DFT results

Crystal & Symmetry & System & Functional & Remark & Result \\
\hline
gaseous SiI2(CH3)2 & - & at 10 Pa with 100 Pa N$_2$ as the bath gas & unimolecular rate theory on PBE0-D3(BJ) & the same calculation in ωB97M-V missed its lab check on main-group rates; faster routes may be missing & log10 of an upper bound on the total one-step unimolecular decomposition rate in s⁻¹ (100 °C) -26.2; log10 of an upper bound on the total one-step unimolecular decomposition rate in s⁻¹ (200 °C) -17.1; log10 of an upper bound on the total one-step unimolecular decomposition rate in s⁻¹ (300 °C) -11.1; log10 of an upper bound on the total one-step unimolecular decomposition rate in s⁻¹ (400 °C) -6.9; temperature at which an upper bound on the total one-step unimolecular decomposition rate reaches 0.01 s⁻¹ 570 °C \\
the gas-phase dissociative electron attachment e⁻ + C2H5Br → CH3CHBr⁻ + H & - & parent molecule: bromoethane & CCSD(T)//ωB97X-D3(BJ) & not checked against measurements & thermochemical threshold energy at 0 K 3.42 eV \\
monoclinic hafnia & P2$_1$/c, no. 14 & sodium at the hafnium position (NaHf) & r2SCAN with HSE06 band edges + a polaron self-interaction correction & a charge may not be stable & zero phonon line (electron capture at charge -2) 4.03 eV; relaxation energy (electron capture at charge -2) 1.40 eV; mean phonon energy (electron capture at charge -2) 58 meV; lower bound on the Huang Rhys factor (electron capture at charge -2) 24.1; classical barrier to nonradiative capture (electron capture at charge -2) 1.24 eV; emission width at 300 K (electron capture at charge -2) 0.75 eV \\
magnesia & - & cobalt at the magnesium position (CoMg), defect charge +1, concentration 1e20 cm⁻³, carrier-phonon scattering not included & HSE06 (partly with r2SCAN force constants) + T-matrix and Boltzmann transport & the same calculation in r2SCAN missed its lab check on dopants that give free carriers; the defect's scattering is probably a little low & lattice thermal conductivity at 300 K (free paths limited by boundaries to 20 nm) 18.0 W/(m K); lattice thermal conductivity at 300 K (free paths limited by boundaries to 100 nm) 28.8 W/(m K); lattice thermal conductivity at 300 K (free paths limited by boundaries to 1000 nm) 39.0 W/(m K) \\
near-interface Ge dangling bond with three Ge back-bonds at GeO$_2$/Ge(001) & - & 1.5 Å into the Ge from interface 2, total charge +1, reaction: Ge-H + H in a bond of the channel → bare Ge + H2 & HSE06 & one path at one site in one model; an end point may not be fully relaxed; more than one step, with one saddle converged; not checked against measurements & forward barrier 0.79 eV \\
interstitial nickel within the layer of free-standing single-layer 2H-MoSe$_2$ & - & - & rev-vdW-DF2 & the same atoms are lower as another defect; not checked against measurements & binding energy of the free neutral atom to the sheet (positive if bound) 2.62 eV \\
methylated amorphous SiO$_2$ with 2.8 Si-CH$_3$/nm² and 1.4 OH/nm² (model of SiOCH) & - & reaction O-H* + Hf(MeCp)2Me(OMe) → O-Hf(MeCp)2Me* + MeOH (Hf(MeCp)2Me(OMe) = methoxo(methyl)bis(methylcyclopentadienyl)hafnium), in-plane cell area 1.45 nm², pressure of the gas 10 Pa & transition-state theory on ωB97M-V//r2SCAN+rVV10 & r2SCAN+rVV10 missed its lab check on sticking probabilities; one patch of a glass that a learned potential made; the slab may have a lower form & Arrhenius activation energy of the reaction from the adsorbed state (250 °C) 0.49 eV; log10 of the rate constant of the reaction from the adsorbed state in s⁻¹ (250 °C) 7.3; log10 of the reverse rate constant in s⁻¹ (250 °C) 10.6; log10 of the reaction probability per collision (250 °C) -2.9 \\
rutile TiO2 & - & (111) film strained 50% of the way to the lattice of SnO2, space group Cc, the ideal rutile cell's axes a ≤ b, single domain at 0 K and fixed strain & LDA & the same calculation in r2SCAN+rVV10 missed its lab check; the cell is polar, so this may be a frozen ferroelectric's response; undoped rutile TiO2 comes out much too soft & permittivity between fields of ±1 MV/cm (normal to the film) 246; polarization induced by 1 MV/cm (normal to the film, in the stiffer sense) 21.33 μC/cm²; energy density stored at 1 MV/cm (normal to the film, in the stiffer sense) 9.69 J/cm³ \\
amorphous InGaZnO4 & - & O atom (bonded to 2 In and 1 Ga; 2.82 Å from the defect) at an O vacancy holding one H (charge +1; as H on metal; the missing O was bonded to 2 In, 1 Ga and 1 Zn; nearest metals Ga at 1.7 Å, In at 2.4 Å, Zn at 2.6 Å, In at 2.8 Å and Zn at 3.2 Å) & r²SCAN & not checked against measurements; a learned potential made the glass; without the cell's charged background, about 0.2 eV higher per unit of positive charge; with the core hole its sign may differ & initial-state O 1s binding-energy shift (relative to its element's mean in the defect-free film) -0.04 eV; initial-state O 1s binding-energy shift (relative to the same atom without the defect) 0.06 eV \\
V_O defect in amorphous In-Ga-Zn oxide, In/Ga/Zn = 1/2/1 & - & average of (1 In, 2 Ga, 1 Zn)-coordinated O sites & r²SCAN & a learned potential made the glass; not checked against measurements & energy relative to the average O site (charge +2) -0.31 eV \\
F⁻-induced Si–C bond scission in Si(OSiH$_3$)(OH)$_2$–CH$_3$ (low-k SiCOH cluster model) in aqueous solution & - & 3 additional explicit water molecules, 1 M etchant, associative mechanism & r2SCAN-D4/SMD//B3LYP-D4 & this method missed its lab check & Gibbs energy barrier at 25 °C (largest rise from the reactants or any minimum reached first) 151.3 kJ/mol; log10 of the Eyring rate per bond in s⁻¹ (25 °C, 1 mol/L of etchant) -13.7 \\
pair of neutral Nb and Lu atoms in vacuum & - & energetically most favorable electronic state identified & scalar-relativistic r2SCAN & - & highest occupied orbital energy (0.35 Å apart) -4.20 eV; highest occupied orbital energy (0.4 Å apart) -5.23 eV; highest occupied orbital energy (0.45 Å apart) -5.77 eV; highest occupied orbital energy (0.5 Å apart) -6.34 eV; highest occupied orbital energy (0.6 Å apart) -6.18 eV; highest occupied orbital energy (0.7 Å apart) -6.03 eV \\
pair of neutral Li and I atoms in vacuum & - & lowest state found, E(AB) − E(A) − E(B) & scalar-relativistic LDA & not checked against measurements & interaction energy (0.8 Å apart) 86.52 eV; interaction energy (0.9 Å apart) 56.01 eV; interaction energy (1 Å apart) 37.47 eV; interaction energy (1.1 Å apart) 25.54 eV; interaction energy (1.2 Å apart) 17.29 eV; interaction energy (1.3 Å apart) 11.23 eV \\
the reaction BH2Cl* → BH2* + Cl* on Ir(111) & - & - & rev-vdW-DF2 & not checked against measurements & reaction energy (each species adsorbed separately) -0.20 eV \\
the gas-phase dissociative ionization e⁻ + Mo(NtBu)H → MoH + NtBu⁺ (rearranged) + 2 e⁻ & - & - & r2SCAN-D4//ωB97X-D3(BJ) & not checked against measurements & thermochemical threshold energy at 0 K 9.84 eV \\
vacant N site near the junction of Si$_3$N$_4$ with the (111) surface of Si & - & layer: amorphous Si$_3$N$_4$, distance from interface 2: 2.2 Å, bonded atoms: 3 Si & HSE06 & one site in one model; a metastable level; this method missed its lab check & transition level above valence band of Si (+1/0) 0.98 eV; transition level below conduction band of Si (+1/0) 0.14 eV; transition level above valence band of amorphous Si3N4 (+1/0) 2.31 eV; transition level below conduction band of amorphous Si3N4 (+1/0) 2.14 eV \\
gas-phase dissociative ionization e⁻ + hfac → CF3C(O)CHCO⁺ + CF3 + 2 e⁻ & - & parent molecule: the neutral radical of the hexafluoroacetylacetonato ligand & B2GP-PLYP-D3(BJ)//ωB97X-D3(BJ) & not checked against measurements & thermochemical threshold energy at 0 K 11.01 eV \\
Si–O bond-breaking reaction in NH$_3$-assisted aqueous hydrolysis of a low-k organosilicate, modeled by the Si(CH$_3$)(OH)$_2$-OSiH$_3$ cluster & - & 3 additional explicit water molecules, 1 M etchant, associative mechanism & ωB97M-V/SMD//B3LYP-D4 & this method missed its lab check & Gibbs energy of the reactant complex relative to the separated reactants (25 °C) 19.3 kJ/mol; Gibbs energy of the first transition state relative to the separated reactants (Si-O forms and H transfer, 25 °C) 63.5 kJ/mol; Gibbs energy of the intermediate relative to the separated reactants (adduct, 25 °C) 61.6 kJ/mol; Gibbs energy of the second transition state relative to the separated reactants (Si-O breaks, 25 °C) 69.8 kJ/mol; Gibbs energy of the product complex relative to the separated reactants (25 °C) 28.0 kJ/mol \\
amorphous In$_2$O$_3$ (a-In$_2$O$_3$) & - & O atom (bonded to 4 In at 2.15 to 2.37 Å), quenched, defect-free, sample ID 2 & r²SCAN & such values missed their lab check; a learned potential made the glass & quadrupole coupling C_Q of ¹⁷O -1.34 MHz; field-gradient asymmetry η 0.27 \\
AlCl/NiAl(110), Al/Ni-terminated surface & - & simulation cell of 0.94 nm² in the surface plane & optB88-vdW//rev-vdW-DF2 & not checked against measurements; lies above a mixture of thinner and denser layers in rev-vdW-DF2 & mean adsorption energy per adsorbate (negative if bound) (3.2 per nm²) -2.30 eV; mean adsorption energy per adsorbate (negative if bound) (4.3 per nm²) -2.33 eV; mean adsorption energy per adsorbate (negative if bound) (5.3 per nm²) -2.33 eV \\
gallium(III) arsenide & - & boron at the arsenic position (BAs), -2 charge state, 1 × 10²⁰ defects per cm³, at 300 K within the relaxation time approximation, excluding scattering by free carriers & HSE06 (partly with r2SCAN force constants) + T-matrix and Boltzmann transport & the same calculation in r2SCAN missed its lab check on dopants that give free carriers; the defect's scattering is probably a little low & phonon frequency (below which 50% of the heat is carried) 1.5 THz; phonon mean free path (below which 50% of the heat is carried) 310 nm \\
Sr$_3$Ti$_2$O$_7$ (Ruddlesden-Popper) & - & film with -0.5% biaxial strain in the (001) plane, I4/mmm symmetry, ideal Ruddlesden-Popper frame with a ≤ b, single-domain state at constant strain and 0 K & PBEsol & the same calculation in r2SCAN+rVV10 missed its lab check & permittivity between fields of ±1 MV/cm (normal to the film) 30.9; polarization induced by 1 MV/cm (normal to the film) 2.65 μC/cm²; energy density stored at 1 MV/cm (normal to the film) 1.33 J/cm³ \\
B-tantala & C2/c, no. 15 & bismuth at the tantalum position (BiTa) & r2SCAN with HSE06 band edges & spin-orbit coupling matters here, and is left out; the host's gap is unsure; the carriers probably lie mostly on the host's atoms & transition level above valence band (0/-2) 2.34 eV; transition level below conduction band (0/-2) 2.40 eV \\
Mn adatom on Ag(111) & - & - & r2SCAN+rVV10 & - & distance to the nearest Ag atom (at its lowest site) 2.67 Å; height above the clean surface's outermost atom (at its lowest site) 2.03 Å; Bader charge (at its lowest site) 0.56 e; magnitude of its Hirshfeld spin moment (at its lowest site) 5.03 μB; energy in the hcp hollow less that in the fcc hollow 0.005 eV \\
phosphorus substituting for a single nickel atom 3.8 Å beneath the nickel-terminated (100) surface of delta-Ni$_2$Si & - & phosphorus atom shifts off its nominal site on relaxing, crystal axes b < a < c & rev-vdW-DF2 & this method missed its lab check on pure metals; the clean slab may be magnetic & substitution energy (P taken from gaseous PH3 minus 3/2 H2, Ni returned to ferromagnetic solid Ni) 0.53 eV \\
gas-phase reaction W(OEt)6 + NH3 → W(NH2)(OEt)5 + EtOH & - & - & PBE0-D3(BJ) & not checked against measurements & reaction enthalpy at 298 K 46.7 kJ/mol; reaction entropy at 298 K and 1 bar 35 J/(mol K) \\
rock salt Al0.75Sc0.25N with Ca on 18.8% of the cation sites and compensating vacancies on 6.25% of the N sites & - & stress-free, one quasi-random Al27Sc12Ca9N45 cell & HSE06 on r2SCAN+rVV10 geometries & not checked against measurements & highest filled level relative to the wurtzite phase's (aligned at the anions) 0.14 eV; lowest empty level relative to the wurtzite phase's (aligned at the anions) 0.04 eV \\
cyclo[C(CH$_2$CH$_3$)CHCH(O)CHCH]* → cyclo[C(CHCH$_3$)CHCH(O)CHCH]* + H* on Ru(10$\bar{1}$1) & - & - & rev-vdW-DF2 & not checked against measurements & reaction energy (each species adsorbed separately) -0.60 eV \\
amorphous indium-zinc oxide (1:5 In:Zn) & - & Zn atom (bonded to 4 O; 3.75 Å from the defect) at interstitial H (charge -1; as H on metal; nearest metals Zn at 1.6 Å, In at 2.1 Å, Zn at 2.6 Å, Zn at 3.2 Å and Zn at 3.2 Å) & r²SCAN & such values missed their lab check; a learned potential made the glass; usually not the lowest form at this charge & quadrupole coupling C_Q of ⁶⁷Zn 25.2 MHz; field-gradient asymmetry η 0.71 \\
gaseous Co(CO)2⁺ & - & triplet, cation of: dicarbonylcobalt & ωB97X-D3(BJ) & - & Co-C distance (center to ligand) 1.951 Å; C-Co-C angle 180 degrees \\
Al & Fm-3m & cleavage through a sheet of Re on Al sites in the (111) plane, 3.63 Re per nm² or 1 per 4 primitive cells of the plane, neutral cell, cut between atomic planes 2.30 Å apart & r²SCAN & - & traction (at a rigid opening of 0.25 Å) 14.0 GPa; traction (at a rigid opening of 0.45 Å) 17.6 GPa; traction (at a rigid opening of 0.51 Å) 17.7 GPa; traction (at a rigid opening of 0.65 Å) 16.9 GPa; traction (at a rigid opening of 0.9 Å) 13.5 GPa; traction (at a rigid opening of 1.4 Å) 7.56 GPa \\
Al3Sc & Pm-3m & free-standing 1.55 nm diameter [110] nanowire, 64 atoms per repeat, as Al48Sc16, 300 K, current along the wire & PBEsol on rescaled r2SCAN geometries & not checked against measurements & ballistic conductance (Fermi level shifted by -0.2 eV) 9.79 G₀; ballistic conductance (Fermi level shifted by -0.1 eV) 6.90 G₀; ballistic conductance (Fermi level shifted by +0.1 eV) 8.18 G₀; ballistic conductance (Fermi level shifted by +0.2 eV) 6.99 G₀ \\